YPSe4 (P-1) by HSE06+D3(BJ) → theoretical widest band gap in the vicinity of the Fermi level 2.027 eV, theoretical E_LUMO − E_HOMO 2.027 eV
orthorhombic MgO (Ibam, #72), S_O center (site 1 of 3), 1 of 24 replaced by r²SCAN → theoretical widest band gap in the vicinity of the Fermi level 3.476 eV, theoretical E_LUMO − E_HOMO 3.476 eV; vs measured: undoped MgO (rock salt, Fm-3m): band gap 7.7 eV
monoclinic PdSrF5 (C2/c, #15), Au_Pd center, 25% Au-doped by HSE06 (remark: doubtful) → theoretical widest band gap in the vicinity of the Fermi level 1.071 eV
B6P5As (Cm) by MVS → theoretical widest band gap in the vicinity of the Fermi level 1.353 eV, theoretical E_LUMO − E_HOMO 1.353 eV